Within hybrid DFT (HSE06), Pt7AlGe2 in I4/mmm is found to have a density of states within about 0.2 eV of the Fermi level of 0.333 states/eV per atom.
The (001) facet of cubic TiCaF6 in Fm-3m (thickness t = 12.3 Å) was studied in hybrid DFT (HSE06), where its calculated band gap equals 6.83 eV.
Within DFT (r2SCAN), Hf4Bi7Sb in I-42m is found to have a volume of 26.6 Å³/atom.
Within hybrid DFT (HSE06), C_Ge in trigonal ordered Hf0.5Ti4.5Ge3 in P312 (1 out of 12) is found to have a density of states within about 0.4 eV of the Fermi level of 0.460 states/eV per atom.
Within hybrid DFT (HSE06), the (11-20) facet of trigonal BiRhBaO6 in P312 (thickness t = 5.4 Å) is found to have a net magnetic moment of 0.00 μB/atom.
Within DFT (LDA), a neutral P-on-Sb antisite (site 1 of 3) in Ga8PAs4Sb3 in Cm (32-atom cell, from the pure elements) (remark: doubtful: it includes the strain energy of another functional's geometry) is found to have a formation energy of -0.25 eV.
monoclinic CuFe3Sb4Te4 in Pm was studied in SOGGA (remark: not the ground state), where its formation energy equals 0.28 eV/atom.
Within mBEEF, Si_Ge in hexagonal Nb4GeC2Sb in P-6m2 (1 out of 4) (remark: doubtful: it includes the strain energy of another functional's geometry) is found to have a substitution energy of 0.15 eV.
A sheet of Hf2STe3 in C2/m (2 layers) was studied in DFT (LDA), where its density of states within about 0.2 eV of the Fermi level equals 0.205 states/eV per atom.
NiAs-type AlAs in P63/mmc was studied in HSE12, where its density of states within about 0.4 eV of the Fermi level equals 0.133 states/eV per atom.
Within DFT (r2SCAN), a sheet of monoclinic VHf3Se6Te2 in Pm (N = 2 layers) is found to have a work function of 5.61 eV.
Ge_Pb (site 1 of 2) in orthorhombic SnPb3Se4 in Pmn2_1 (1 out of 12) was studied in DFT (r2SCAN), where its lattice constant a equals 12.32 Å, its lattice constant b equals 6.159 Å, its lattice constant c equals 6.162 Å, its mean distance from the doped site to its 6 nearest neighbours equals 3.033 Å and its change in volume per atom equals -0.661 %.
V_Zn^0 in trigonal ZnMg2O3 in P-3m1 (24-atom supercell) was studied in DFT (r2SCAN), where its mean outward shift of the defect site's first shell of neighbours equals 0.083 Å and its largest shift of a host atom equals 0.099 Å.
Within rVV10, Sb_Mo (site 3 of 3) in monoclinic Mo3TiS5Se3 in Cm (1 out of 6) is found to have a density of states within about 0.4 eV of the Fermi level of 0.340 states/eV per atom.
tetragonal SnGeSi5C in I-4 was studied in hybrid DFT (HSE06) (remark: doubtful), where its hole mass (harmonic mean over directions) equals 0.317 m_e.
Ni6Cu4Sn3Bi in Cm was studied in DFT (r2SCAN), where its density of states within about 0.4 eV of the Fermi level equals 0.511 states/eV per atom.